Formula  Symmetry  Functional  Result
GeIrS3  P21/m  r2SCAN+rVV10  stiffness matrix element C44 11.2 GPa; stiffness matrix element C55 11.4 GPa; stiffness matrix element C66 57.5 GPa; stiffness matrix element C15 -0.3 GPa; stiffness matrix element C25 3.2 GPa; stiffness matrix element C35 0.6 GPa
BaCaS2  R-3m  r2SCAN+rVV10  stiffness matrix element C11 89.9 GPa; stiffness matrix element C12 29.6 GPa; stiffness matrix element C13 37.1 GPa; stiffness matrix element C33 92.4 GPa; stiffness matrix element C44 41.7 GPa; stiffness matrix element C14 10.9 GPa
C16H8O8Th  C2/c  r2SCAN+rVV10  stiffness matrix element C11 105 GPa; stiffness matrix element C12 34.7 GPa; stiffness matrix element C13 21.1 GPa; stiffness matrix element C22 43.7 GPa; stiffness matrix element C23 5.6 GPa; stiffness matrix element C33 26.5 GPa
InMoNb2  P4/mmm  DFT-r2SCAN  stiffness matrix element C11 240 GPa; stiffness matrix element C12 129 GPa; stiffness matrix element C13 146 GPa; stiffness matrix element C33 182 GPa; stiffness matrix element C44 85.7 GPa; stiffness matrix element C66 87.0 GPa
Al2Co2Mn2NiRh  P-4m2  DFT-r2SCAN  stiffness matrix element C11 344 GPa; stiffness matrix element C12 56.2 GPa; stiffness matrix element C13 142 GPa; stiffness matrix element C33 261 GPa; stiffness matrix element C44 145 GPa; stiffness matrix element C66 64.8 GPa
ZrVSi2O7  C2  r2SCAN+U  stiffness matrix element C11 285 GPa; stiffness matrix element C12 94.1 GPa; stiffness matrix element C13 117 GPa; stiffness matrix element C22 218 GPa; stiffness matrix element C23 137 GPa; stiffness matrix element C33 241 GPa
Ce2GaRh2  C2/c  DFT-r2SCAN  stiffness matrix element C46 4.3 GPa
CdN2Si  I-42d  DFT-r2SCAN  stiffness matrix element C11 310 GPa; stiffness matrix element C12 126 GPa; stiffness matrix element C13 159 GPa; stiffness matrix element C33 232 GPa; stiffness matrix element C44 140 GPa; stiffness matrix element C66 110 GPa